Calculated properties

We ran r2SCAN on an O atom (bonded to 1 In and 3 Ga; 2.75 Å from the defect) at an O vacancy (charge 0; the missing O was bonded to 3 In and 1 Ga; nearest metals In at 1.7 Å, Ga at 2.1 Å, In at 2.3 Å, In at 2.4 Å and Ga at 3.0 Å) in amorphous In-Ga mixed oxide with a molar In-to-Ga ratio of 1:2 (remark: such values missed their lab check; a learned potential made the glass) and found that its ¹⁷O quadrupolar coupling constant C_Q is -1.64 MHz and its η_Q is 0.66.

When the [Ge(C2H4NO2)2(OH)4]²⁻ anion in water (octahedral, singlet, ligand bound by 2 amine N; ligand, in any protonation state: glycinate) is calculated with ωB97M-V/SMD//B3LYP-D4 with no outer waters, the lowest germanium–amine N Wiberg bond order is 0.39, the highest Wiberg index of the Ge–N(amine) bonds to the ligand is 0.45, the smallest Ge–O(hydroxide) Wiberg bond index (WBI) is 0.58 and the maximum Ge–OH Wiberg bond index is 0.61.

When Pt incorporated on the Si sublattice (PtSi) in zircon-type ZrSiO4 is calculated with r²SCAN with HSE06 band edges (remark: spin-orbit coupling matters here, and is left out; less sure for a partly filled d or f shell; the host's gap may be too narrow), the trap level E_t − E_v (-/2-) is 3.97 eV and the trap depth E_c − E_t (-/2-) is 2.48 eV.

When the reaction Si-Si + HCl → Si-Cl + H-Si of one molecule with one Si-Si bond in hydrogenated amorphous silicon, with 10% H (modelled as H12Si108) (at one 2.33 Å bond picked for a low transition state, with the attacked Si bonded to 4 Si, and the leaving Si to 4 Si at angles of 89°, 111° and 134° to the bond) is calculated with PBE0-D3(BJ) on r²SCAN+rVV10 geometries (remark: the same calculation in r2SCAN+rVV10 missed its lab check on reaction energies; a learned potential made the glass; some cells of the glass have a lower form), the ΔE_r with respect to the isolated gas molecule and the empty glass host (exothermic if < 0) is -0.27 eV.

We ran r2SCAN on an O atom (bonded to 1 In, 1 Ga and 1 Zn at 1.84 to 2.07 Å) in amorphous In-Ga-Zn oxide (In:Ga:Zn = 1:2:1) (defect-free, quenched sample 6) (remark: such values missed their lab check; a learned potential made the glass) and found that its ¹⁷O quadrupolar coupling constant C_Q is 4.84 MHz and its η_Q is 0.19.

When N on O's site next to interstitial Na in α-quartz SiO2 in P3221 (in its lowest form at each charge) is calculated with HSE06 (remark: not checked against measurements), the P_min (q = 0), lowest principal value of the elastic dipole tensor P_ij (P > 0 for expansion) is 0.6 eV, the intermediate principal elastic dipole component, charge 0 (sign convention: positive = expansive) is 2.6 eV and the maximum eigenvalue of the elastic dipole tensor P_ij for q = 0 (positive = expansive) is 9.5 eV.

We ran HSE06 on the C-C pair (CSi–CN) in β-silicon nitride (ground-state configuration in each charge state) (remark: not checked against measurements) and found that its V_rel (q = 0) is -7.5 Å^3.

When one impact of a neutral 25 eV Ar atom on hydroxylated monoclinic HfO2(-111) with 2.3 terminal OH and 2.3 bridging OH per nm², after 3.1 exchanges per nm² of OH for Cl (perpendicular impact, aimed 0.33 Å laterally from a Hf atom lying 1.4 Å beneath the top and 1.66 Å from an O atom 0.9 Å beneath the top, 0 K slab) is calculated with r²SCAN molecular dynamics (remark: not checked against measurements; one trajectory, not a mean), the number of substrate bonds left broken is 0.00.

We ran HSE06 on Ba incorporated on the Zn sublattice (BaZn) in MgZnO2 in Pmc21, orthorhombic (ordered alloy) and found that its d_min(Ba–O), q = +1 is 2.39 Å, its off-center distance of the Ba dopant, charge state +1 is 0.24 Å, its d_min(Ba–O), q = 0 is 2.41 Å and its off-center distance of the Ba dopant, charge state 0 is 0.04 Å.

When the recoil ejection of AlH from the surface of H-modified Al(111) (1.2 H nm⁻² added to the bare surface) (kick along the outward normal to the group AlH as a whole, which has 9 Al-Al and 2 H-Al bonds to the surface and whose Al lies 0.86 Å below the highest atom, 0.83 nm² cell at 0 K) is calculated with r²SCAN molecular dynamics (remark: not checked against measurements), the est. post-escape outward K.E. of Al (recoil energy 4.734 eV) is 0.30 eV and the est. post-escape outward K.E. of Al (recoil energy 5.262 eV) is 0.85 eV.

When H interstitial near the amorphous La2O3/amorphous HfO2 interface (1.2 Å inside a-La2O3 from interface 1, coordinated by 1 O (q = +1) or 3 La (q = -1)) is calculated with HSE06 (remark: one site in one model; includes a wider rearrangement of the stack; the H stays a proton, with its electrons on the stack's own atoms; not converged with the cell's size; this method missed its lab check), the defect effective U parameter centered on charge state 0 is -2.19 eV.

We ran r²SCAN+rVV10//rev-vdW-DF2 on the elementary step RuCl4(ads) + H(ads) → RuCl3(ads) + HCl(ads) on Al-terminated RuAl(100) at a precoverage of 16.7 H nm⁻² (in-plane cell area 1.07 nm²) (remark: the same calculation in rev-vdW-DF2 missed its lab check on clean surfaces' barriers; the layer rearranges into a higher form than its reference, and a lower one may exist; it may split as it lands; the barrier may be too high, as the path starts above the reactants' lowest state; only an estimate, as no saddle converged; further bonds break past the saddle) and found that its activation energy relative to the separately adsorbed reactants is 4.63 eV.

When F diffusion along the coincidence interface of Rh(111) with N-terminated wurtzite AlN(000-1) (matched at 4:3 surface cells, rotated by 30°, AlN strained by -0.1% and -0.1%) is calculated with r2SCAN (remark: this method missed its lab check; an idealized interface), the F–V pair migration energy along [-101] (Rh sites) is 1.54 eV and the F–V pair migration energy along [1-21] (Rh sites) is 1.54 eV.

We ran binary-encounter-Bethe (BEB) theory on G0W0 levels//ωB97X-D3(BJ) on gaseous CuEt (name: ethylcopper) (remark: not checked against measurements) and found that its total electron-impact ionization cross section at the peak is 10.6 Å² and its electron ionization (EI) cross-section peak energy is 86 eV.

When an Au interstitial (Au_{i}) in α-quartz germanium dioxide is calculated with r²SCAN with HSE06 band edges (remark: a lower state may be missing; spin-orbit coupling matters here, and is left out; less sure for a partly filled d or f shell; the host's gap may be too narrow), the trap level E_t − E_v (+/-) is 4.39 eV and the trap depth E_c − E_t (+/-) is 1.10 eV.

When the recoil ejection of SiF from the surface of Si(100)-2×1 passivated with one OH/H pair per dimer, OH aligned along one side of the row, after OH-to-F exchange at 3.4 nm⁻² (whole SiF group kicked along the outward surface normal, 3 Si–Si bonds to the surface, group's Si atom 1.51 Å below the topmost atom, 1.18 nm² cell, 0 K) is calculated with r2SCAN (remark: Bader's method divides the host's own bonds unreliably), the Bader charge on the kicked Si atom before the kick is 0.78 e and the mean Bader charge ⟨q_Si⟩ of its bonding partners before the recoil is 0.20 e.

We ran optB88-vdW//rev-vdW-DF2 on the reaction Co(tmeda)Cl2* → Co(tmeda)Cl* + Cl* on Si-terminated CoSi2(111) precovered with 5.4 CH3 per nm² (1.49 nm² cell, tmeda: tetramethylethylenediamine) (remark: the same calculation in rev-vdW-DF2 missed its lab check on clean surfaces' barriers; the surface itself rearranges; the barrier may be too low, as DFT didn't follow the whole path; the clean surface was searched harder than the layer) and found that its coverage-induced shift of the transition-state energy from its clean-surface value, both relative to the gas phase is 0.04 eV.

We ran RPBE on rescaled rev-vdW-DF2 geometries on substitutional Pd at the Ni site 5.0 Å below the Ni/Si-terminated NiSi(010) surface (axis convention b < a < c) (remark: the same calculation in rev-vdW-DF2 missed its lab check on pure metals) and found that its Pd-on-Ni substitutional formation energy E_form with chemical potentials from the elemental solids (Ni ferromagnetic) is 0.21 eV.

We ran DD-PBE0 on HSE06 geometries on vanadium incorporated on the Al sublattice in wurtzite aluminum nitride in P63mc, hexagonal (charge +1, spin 1/2, about Cs symmetry, nucleus: Al with 4 N at 1.87 to 1.93 Å, 3.07 Å from the atom with the most spin, mean of 2 alike) (remark: sensitive to the k-mesh) and found that its ²⁷Al C_Q is 5.96 MHz and its site spin magnetisation (Voronoi-cell integration) is 0.004 electrons.

When the band of the antisymmetric C-H stretch of CH3 bonded to N (the lower in wavenumber of 2 such; 4 modes per cell) at the reacting site after the step Hf(NMe2)4 → Hf(NMe2)3* + NMe2* on uncovered (0001) face of ruthenium (in-plane cell area of 1.0 nm²) is calculated with PBEsol (remark: not checked against measurements; the product may have lower forms), the IR band intensity per simulation cell (electric field along the surface normal) is 55 km/mol.

When the reaction O-GaEt2* + N2O → O-GaEt(OEt)* + N2 (oxidant's insertion; following O-H* + GaEt3 → O-GaEt2* + C2H6; the grafted Ga is bonded to one O and one OH of the surface) on β-Ga2O3(010), hydroxylated, terminal OH 5.8 nm⁻², bridging OH 5.8 nm⁻² (A = 1.37 nm² per surface cell) is calculated with r²SCAN+rVV10, the zero-point energy correction to the activation energy from the adsorbed state is -0.11 eV, the ZPE correction to the apparent activation barrier, measured from the separated reactants is -0.08 eV, the ΔE_ZPE of adsorption, prior to reaction is 0.03 eV and the zero-point energy correction to the reaction energy from the separated reactants to the separated products is -0.01 eV.

When Ru on the Mo site at the (112)[1-10] symmetric tilt grain boundary in C11b MoSi2 (A = 0.82 nm² per solute) is calculated with RPBE (remark: not checked against measurements), the energy change on moving the solute from a substitutional site in bulk MoSi2 to the most stable segregation site is -0.31 eV.

When iron cluster containing 5 atoms, supported on copper(100) (lowest-energy 2D structure, lying flat) is calculated with r²SCAN+rVV10, the shortest Fe-Fe bond length in the cluster is 2.29 Å, the shortest distance to a surface Cu atom is 2.34 Å, the cluster charge by Bader (QTAIM) partitioning is 0.96 e, the sum of the Hirshfeld spin moments of the cluster atoms is 16.1 μB and the metal–support adhesion energy of the whole cluster, with the free cluster held in its adsorbed shape (positive if bound) is 10.59 eV.

We ran HSE06 on Hf on Al's site in a stack of amorphous Al2O3 between Mo(110) electrodes with 6.2 more O per nm² (2.3 Å from the electrode's outer plane at interface 1, at a site bonded to 5 O, 8.9×10¹³ per cm²) (remark: one site in one model) and found that its defect-to-electrode electron transfer (Bader charge analysis) is 0.47 and its net atomic charge of Hf from Bader analysis is 2.60 e.

We ran HSE06 on Si on Hf's site next to Si on Hf's site in HfSiO4 in I41/amd (charge +3, spin 3/2, about C1 symmetry, nucleus: O with 1 Si at 1.71 Å and 1 Hf at 2.33 Å, 3.05 Å from the atom with the most spin) and found that its isotropic part of the ¹⁷O hyperfine tensor is -17.4 MHz, its anisotropic ¹⁷O hyperfine coupling constant b (A∥ = a + 2b) is -42.9 MHz, its ¹⁷O quadrupole coupling constant is -14.2 MHz, its quadrupolar asymmetry parameter η_Q is 0.39, its site spin magnetisation (Voronoi-cell integration) is 0.886 electrons and its site-projected net spin of s character (PAW sphere) is 0.013 electrons.

When the metal atom (of those within 4 Å) whose 1s level changes most at an O vacancy (charge +2) in amorphous In-Ga-Zn-O (In:Ga:Zn = 3:2:1) is calculated with HSE06 ΔSCF on r²SCAN geometries (remark: not checked against measurements; a learned potential made the glass; without the cell's charged background, about 0.2 eV higher per unit of positive charge; some sites aren't minima in HSE06; some sites include a lasting rearrangement of the glass), the mean In 3d core-level binding-energy shift over 18 In sites (relative to the In mean in the defect-free film) is 0.49 eV, the minimum In 3d core-level binding-energy shift over 18 In sites (relative to the In mean in the defect-free film) is 0.17 eV and the In 3d binding energy minus its mean over In atoms in the defect-free film, highest of 18 sites where the atom in question is In is 0.83 eV.

We ran HSE06 on a H interstitial (H_{i}) in ZB indium phosphide (charge 0, spin 1/2, about C3v symmetry, nucleus: In with 4 P at 2.54 to 2.57 Å and 1 H at 2.77 Å, 4.22 Å from the atom with the most spin, mean of 3 alike) (remark: this charge is never the stable one; the isotropic part lacks core polarization) and found that its isotropic part of the ¹¹⁵In hyperfine interaction is 194 MHz and its anisotropic ¹¹⁵In hyperfine interaction constant b (A∥ = a + 2b) is 5.61 MHz.

We ran optB88-vdW//rev-vdW-DF2 on the reaction Hf(CH3O)(MeCp)2N* → Hf(CH3O)(MeCp)2* + N* on Hf/N-terminated HfN(100) (remark: the same calculation in rev-vdW-DF2 missed its lab check) and found that its barrier height from the adsorbed reactant to the transition state is 2.73 eV.

When the reaction HCl(g) → HCl(surface, split or whole) on (010) surface of α-MoO3 with 3.1 HCl per nm² adsorbed on the clean surface (surface area of 1.29 nm² per cell) is calculated with rev-vdW-DF2//r²SCAN+rVV10 (remark: not checked against measurements; a rebuilt layer, which a real surface needn't reach; the slab may be too thin), the coverage-averaged reaction energy, 0 → this coverage is -0.29 eV and the mean energy change of the reaction on going from 1.5 nm⁻² to this coverage is -0.41 eV.

When I incorporated on the Sb sublattice (ISb) in Al2SbAs in P-4m2, tetragonal (ordered alloy) is calculated with DD-RSH-CAM, the d_min(I–Al), q = 0 is 2.63 Å and the off-center distance of the I dopant, charge state 0 is 0.84 Å.

We ran r²SCAN on HSE06 geometries on Ti on C's site in C in Fd-3m (charge +1, spin 1/2, about C1 symmetry) and found that its combined contribution of all carbon atoms to the net spin magnetisation is 0.85 electrons and its combined contribution of all titanium atoms to the net spin magnetisation is 0.15 electrons.

We ran PBE0-D3(BJ)/SMD//B3LYP-D4 on the aqueous cleavage of the Sn-O bond of Sn(OH)3-OSn(OH)3 (a cluster model of SnO2) by water (6 further explicit waters, in pure water, hydrolysis) (remark: this method missed its lab check; the change with temperature is unreliable; a structure keeps a stray imaginary mode; the metal has fewer neighbors than in many solids, so may react far more easily than its film; the metal may hold too few waters; ωB97M-V's barriers on metals are below measured ones; forms with a further bridge, which can be much lower, were left out) and found that its log10 k (Eyring, per bond, k in s⁻¹, 80 °C, pure water) is 5.1 and its log10 k (Eyring, per bond, k in s⁻¹, 160 °C, pure water) is 6.4.